transition-state theory on ωB97M-V//r2SCAN+rVV10 predicts that the reaction O-[C3H9Si]* + Hf(NMe2)4 → O-Hf(NMe2)3* + [C3H9Si]NMe2 (Hf(NMe2)4 = tetrakis(dimethylamido)hafnium) at a full inhibitor layer of (dimethylamino)trimethylsilane (bound by SiMe3(NMe2) + H* → SiC3H9* + C2H7N; 3.0 per nm²) on hydroxylated monoclinic ZrO2(-111) with 4.5 bridging OH nm⁻² (10 Pa gas pressure, 1.33 nm² cell) (remark: not checked against measurements; from a constrained structure, not a true saddle; with estimated vibrations) has a log10[k(250 °C)/s⁻¹] for the adsorbed precursor state reacting of -32.2.
RPBE//r2SCAN+rVV10 gives the removal of one surface atom as H2O(g) on structurally rearranged amorphous SiO2 carrying free OH groups after adsorbing 2.8 HCl molecules per square nanometer (surface area of 1.45 nm² per cell) (remark: not checked against measurements; a rebuilt layer, which a real surface needn't reach; an upper bound; one patch of a glass that a learned potential made) a lowest-energy removal cost among the sites examined, any ligands taken off the surface of 0.32 eV.
harmonic transition-state theory on r2SCAN+rVV10//rev-vdW-DF2 gives BCl2(a) → BCl(a) + Cl(a) on the Mo(110) facet (remark: the same calculation in rev-vdW-DF2 missed its lab check on barriers) a lg(k_fwd/s⁻¹) at 200 °C of 12.2, a lg(k_fwd/s⁻¹) at 300 °C of 12.3, a lg(k_fwd/s⁻¹) at 400 °C of 12.4 and a log10 of the site-normalized backward rate constant in s⁻¹ at unit coverages, 300 °C of 1.1.
DFT (r2SCAN) gives Sc on Al's site in α-Al2O3 (R-3c) (charge 0) (remark: such values missed their lab check) a mean initial-state O 1s binding energy shift of 3 atoms at 2.0 Å from the defect centre, relative to the pristine crystal of -0.05 eV, a mean initial-state O 1s binding energy shift of 3 atoms at 2.1 Å from the defect centre, relative to the pristine crystal of -0.10 eV, a mean initial-state O 1s binding energy shift of 3 atoms at 3.2 Å from the defect centre, relative to the pristine crystal of 0.05 eV, a mean initial-state O 1s binding energy shift of 3 atoms at 4.2 Å from the defect centre, relative to the pristine crystal of -0.09 eV and a mean initial-state O 1s binding energy shift of 2 atoms at 5.0 Å from the defect centre, relative to the pristine crystal of 0.08 eV.
r2SCAN+rVV10 gives one Br atom on free-standing pristine monolayer h-BN (where it lands) a separation from the middle plane of the host sheet of 2.74 angstrom, an atoms-in-molecules (Bader) charge of the bromine atom of -0.23 e, a magnetic moment in the PAW sphere of Br of 0.50 μB, a shortest guest–sheet Br–N distance of 2.71 angstrom, a maximum atomic displacement in the sheet of 0.06 angstrom and a total magnetic moment μ_tot (spin contribution) of 1 Bohr magnetons.
r2SCAN-D4//ωB97X-D3(BJ) predicts that the gas-phase dissociative ionization e⁻ + InMe(SH) → In(SH) + CH3⁺ + 2 e⁻ (remark: not checked against measurements) has a thermochemical onset at 0 K of 10.96 eV.
r2SCAN with half a core hole predicts that an O atom (neighbours Ga at 1.88 Å (which has 4 O), Ga at 1.90 Å (4 O), In at 2.24 Å (5 O), Zn at 2.45 Å (5 O)) in InGaZnO4 (amorphous, quench rate = 3 K/ps) (sample 1, generated by quenching, no defect introduced, smeared by 1 eV, energy axis anchored to the peak position measured for ZnO) (remark: not checked against measurements; a learned potential made the glass) has an O K-edge absorption cross section at the 1st of 5 peaks of 1.02 Mb, a maximum cross-section σ_max of O K-edge absorption peak 2 of 5 of 1.04 Mb, an O K-edge XANES peak cross-section (peak 3 of 5) of 1.03 Mb, an O K-edge absorption cross section at the 4th of 5 peaks of 0.59 Mb and an O K-edge absorption cross section at the 5th of 5 peaks of 0.44 Mb.
RPBE//rev-vdW-DF2 predicts that NH2 on γ-phase TiAl(110) with Al termination (in-plane cell area 1.37 nm²) (remark: not checked against measurements; at best metastable in rev-vdW-DF2; a forced packing, past saturation) has an E_f per adsorbate at 17.5 nm⁻² (average, referenced to NH3(g) and H2(g)) of 0.56 eV.
hybrid DFT (HSE06) predicts that a near-interface N dangling bond with mixed back bonds (two Ga, one Al) for Si3N4 on polar-oriented Al0.25Ga0.75N (1.0 Å into the Al0.25Ga0.75N from interface 2, the N face, (000-1), of Al0.25Ga0.75N against Si3N4, total charge +1, reaction: N-H + H on an anion → bare N + H2) (remark: one path at one site in one model; the bonds that change differ from those named; the end was held apart, and is no minimum; the H2 is bound to the site; the path dips below its start; a lower spin state wasn't relaxed; not checked against measurements) has a ΔE_rxn of 4.68 eV.
hybrid DFT (HSE06) predicts that a pair made of N incorporated on the C sublattice and F incorporated on the C sublattice in 4H-carborundum (4H polytype, charge -1, spin 1/2, on the hexagonal site of C and the quasi-cubic site of C, about C1 symmetry, nucleus: C with 4 Si at 1.87 to 1.93 Å, 4.71 Å from the atom with the most spin) has a ¹³C hyperfine A-tensor eigenvalue closest to zero of 33.7 MHz, a ¹³C hyperfine tensor eigenvalue with the second-largest absolute value of 34.0 MHz, an A(¹³C) principal value (largest in magnitude) of 44.9 MHz and a core-polarization contribution to the ¹³C isotropic hyperfine coupling constant of -3.00 MHz.
BEEF-vdW on rev-vdW-DF2 geometries predicts that an ordered monolayer of the carboxylic acid C12H24O2 (R-COOH → RCOO* + ½ H2, R = undecyl) on bare Co(0001) (4.76 molecules per nm², 1 per cell) (remark: this kind of calculation missed its lab check; such changes were mostly too negative) has a WF shift vs. uncoated substrate of -1.30 eV.
harmonic transition-state theory on RPBE//rev-vdW-DF2 gives the reaction CCHCHCHC* → CHCHCHC* + C* on Si-terminated ZrSi2(021) (axes c < a < b) a lg(k_fwd/s⁻¹) at 200 °C of 2.5, a lg(k_fwd/s⁻¹) at 300 °C of 4.2, a lg(k_fwd/s⁻¹) at 400 °C of 5.5 and a log10 of the site-normalized backward rate constant in s⁻¹ at unit coverages, 300 °C of 2.9.
DFT (r2SCAN) gives Ge-site-doped SiGe (F-43m) with 7.3×10²⁰ Ga atoms per cm³ (3.12% of that sublattice) (ordered alloy phase, periodic dopants in the neutral charge state, undoped r2SCAN lattice vectors, spin-orbit effects omitted) (remark: not checked against measurements) a number of free holes contributed by each dopant atom of 1.
RPBE ΔSCF on r2SCAN+rVV10 geometries predicts that an In atom (bonded to Ni of the surface) of reacted InCl3 (split into In (on Ni) and 3 × Cl (on Si)) on clean NiSi(010) surface (indexed in Pnma with b as the shortest axis) (adsorbed at an areal density of 0.89/nm²) (remark: its lab check passed, but had no case like this; the thin slab distorts; the surface is metastable, as it has a lower form; its calibration, in a metal, may not carry over; other products may be lower) has an In 3d5/2 core-level binding energy relative to EF (calibrated against one experimental peak) of 444.34 eV.
scalar-relativistic MP2 predicts that the isolated neutral As–Cs diatomic system (unrestricted formalism, lowest electronic state obtained) (remark: unlike r2SCAN's) has an excess of α over β electrons at an interatomic distance of 0.7 Å of 0.00.
RPBE//r2SCAN+rVV10 gives Si0.5Ge0.5(100), with OH on each dimer's Si and H on its Ge, on alternate sides of the row, after replacing 2.4 OH per nm² by Cl (surface area of 1.23 nm² per cell) (remark: one random arrangement of the alloy; r2SCAN+rVV10 missed its lab check on level shifts) a modification-induced vacuum level shift, measured against the potential deep inside the slab of 0.68 eV.
ωB97M-V/SMD//B3LYP-D4 predicts that the second transition state in the aqueous oxidation of the Ge-H bond of Ge(GeH3)(OH)2-H (a cluster model of germanium) by HO2⁻ (3 further explicit waters, etchant at 1 mol/L, multistep oxidation; at this point: H-O forms, Ge-H breaks and O-O breaks) (remark: probably too high, as this functional overestimates saddles with a long O-O bond) has a bond order (Wiberg) of the Ge–H linkage to the departing fragment of 0.56, a q_IAO(central Ge) of 1.15 e and an intrinsic atomic orbital (IAO) charge of the departing hydrogen of -0.08 e.
r2SCAN molecular dynamics predicts that the recoil ejection of O from the surface of (110) surface of tungsten, initially bare, with 4.7 oxygen atoms added per square nanometer (0.85 nm² slab at 0 K, O launched along the outward normal from 0.01 Å below the top atom, 3 bonds to substrate W) (remark: this method missed its lab check on differences between elements' cohesive energies) has a recoil energy threshold of 7.57 eV and a threshold recoil energy divided by the unrelaxed removal energy of 1.02.
hybrid DFT (HSE06) predicts that B on Si's site in beta-Si3N4 (P63/m) (in its lowest form at each charge) (remark: the supercell may bias an open shell's anisotropy; not checked against measurements) has a ΔE^f (q = 0, hydrostatic, ΔV/V0 = -1.5%) of -161 meV, a ΔE^f (q = 0, hydrostatic, ΔV/V0 = +1.5%) of 151 meV, a formation energy at -2% (001) biaxial strain relative to the unstrained crystal, q = 0 of -242 meV, a ΔE_form (-1% strain, uniaxial stress ∥ [100], q = 0, most stable orientation) of -36 meV and a ΔE_form (+1% strain, uniaxial stress ∥ [100], q = 0, most stable orientation) of 17 meV.
DFT (r2SCAN) predicts that polar orthorhombic Hf0.5Zr0.5O2 (space group 29) with cation-site Ca at 3.12% and compensating O vacancies on 1.56% of the O sublattice (in-plane cell vectors of the polar phase's (001) plane scaled by +2% biaxial strain, own orientation of lowest energy, one special quasi-random Zr16Hf15CaO63 cell) (remark: not checked against measurements) has a shortest edge length of the pseudo-cubic unit cell of 5.003 angstrom, a pseudocubic lattice parameter bpc, with apc ≤ bpc ≤ cpc of 5.157 angstrom and a longest edge of the pseudocubic cell of 5.374 angstrom.
ωB97X-D3(BJ) gives gaseous CoClBr2⁻ (quartet, anion of: dibromochlorocobalt) a vibrational wavenumber in the harmonic approximation (mode 1 out of 6, lowest first) of 64 cm⁻¹, a vibrational wavenumber in the harmonic approximation (mode 2 out of 6, lowest first) of 78 cm⁻¹, a vibrational wavenumber in the harmonic approximation (mode 3 out of 6, lowest first) of 96 cm⁻¹, a vibrational wavenumber in the harmonic approximation (mode 4 out of 6, lowest first) of 211 cm⁻¹, a vibrational wavenumber in the harmonic approximation (mode 5 out of 6, lowest first) of 294 cm⁻¹ and a vibrational wavenumber in the harmonic approximation (mode 6 out of 6, lowest first) of 362 cm⁻¹.
r2SCAN + T-matrix and Boltzmann transport predicts that the Si interstitial in ZB gallium monoarsenide (q = +2, defect density 1×10²⁰ cm⁻³, without phonon-carrier scattering) (remark: this method missed its lab check on dopants that give free carriers; the defect's scattering is probably a little low) has a phonon thermal conductivity kph at 300 K for a Casimir length of 20 nm of 5.18 W m⁻¹ K⁻¹, a phonon thermal conductivity kph at 300 K for a Casimir length of 100 nm of 10.0 W m⁻¹ K⁻¹ and a phonon thermal conductivity kph at 300 K for a Casimir length of 1000 nm of 18.6 W m⁻¹ K⁻¹.
HSE06-D3(BJ)//r2SCAN+rVV10 gives the reaction SiH2Cl2(g) → SiHCl2* + H* (dissociative adsorption) at two neighbouring rebonded atoms at a step's foot (bare Si and bare Si) on clean Si(001)-(2×1) terraces separated by rebonded SB steps (A = 4.73 nm² per surface cell) (remark: r2SCAN+rVV10 missed its lab check on barriers; the steps were kept buckled, though a level form with spins is lower in some methods) an Ea (relative to the adsorbed state) of 0.21 eV, a transition-state energy relative to the separated reactants of -0.63 eV and an overall activation energy, largest rise from any state to a later one of 0.21 eV.
hybrid DFT (HSE06) predicts that a pair made of the O vacancy and Al incorporated on the Hf sublattice in baddeleyite-type hafnium(IV) oxide (most stable geometry for each charge state) (remark: it may have changed its form; not checked against measurements) has a formation energy relative to the unstrained crystal at -1.5% hydrostatic volume strain, charge +1, Fermi energy at the valence band edge of -108 meV.
r2SCAN+rVV10 predicts that one Pt adatom on free-standing graphene with an isolated C vacancy at a biaxial tensile strain of 4% (at the highest point of the minimum-energy path through the sheet) has a magnitude of z relative to the sheet midplane of 0.00 angstrom, an electrons lost by Pt according to Bader charge analysis of 0.34 e, a Hirshfeld spin population of Pt, N↑ − N↓ of 0.00 Bohr magnetons, a net spin magnetization of 0 Bohr magnetons, a distance of closest approach between Pt and C atoms of 1.83 angstrom and a structural deformation energy of the sheet of 0.74 eV.
DFT (r2SCAN) predicts that the asymmetric 21.8° grain boundary (1 -5 3)/(1 -17 5) (Σ21) in fcc Cu has a circumradius of the largest empty Delaunay sphere through the nuclei of 1.93 angstrom.
B3LYP-D4/C-PCM predicts that the second intermediate in the aqueous cleavage of the Si-N bond of Si(NH2)2F-N(SiH3)2 (a cluster model of silicon nitride) by acid hydrolysis with H3O⁺ (3 further explicit waters, etchant at 1 mol/L, associative path; at this point: adduct) has a Si(central)–N(leaving) bond length of 1.751 angstrom, a Si–O bond distance (new bond) of 1.689 angstrom and an angle between the newly bound group and the leaving group at the reaction center of 116 °.
RPBE + defect scattering theory predicts that off-center H_Si in orthorhombic titanium disilicide (#63) (Si 4c site with nearest-neighbor Si at 2.38 Å) (remark: not checked against measurements) has a direction-averaged residual resistivity per atomic percent in the dilute limit of 30.3 μΩ cm per at.%.
binary-encounter-Bethe (BEB) theory on Hartree-Fock orbitals with an ωB97M-V threshold gives gaseous MoCp(NO) (name: (cyclopentadienyl)(nitrosyl)molybdenum) (remark: not checked against measurements; its ionization threshold is unsure; Hartree-Fock's electronic state may differ from DFT's; a ground state's spin is unsure; spin-contaminated) a Maxwellian-averaged ionization rate coefficient at an electron temperature of 2 eV of 9.6e-16 m³/s, a Maxwellian-averaged ionization rate coefficient at an electron temperature of 3 eV of 5.4e-15 m³/s, a Maxwellian-averaged ionization rate coefficient at an electron temperature of 5 eV of 2.8e-14 m³/s and a Maxwellian-averaged ionization rate coefficient at an electron temperature of 10 eV of 1.3e-13 m³/s.
RPBE + defect scattering theory predicts that W incorporated on the Si sublattice in hexagonal niobium disilicide (#180) (remark: not checked against measurements) has a direction-averaged residual resistivity per atomic percent in the dilute limit of 69.4 μΩ cm per at.%.
r2SCAN+rVV10//rev-vdW-DF2 predicts that CH2CHCHC(a) → CHCHCHC(a) + H(a) on the Ir(211) facet (remark: not checked against measurements) has a reaction energy at infinite separation of the adsorbed species of -0.42 eV.
rev-vdW-DF2//r2SCAN+rVV10 gives the reaction HexSH → C6H13S* + H* (by S-H scission; HexSH = hexanethiol) on clean Ru(0001) (A = 1.01 nm² per cell) (remark: not checked against measurements) a ΔEr for forming the adsorbed products from the non-interacting reactants of -3.32 eV.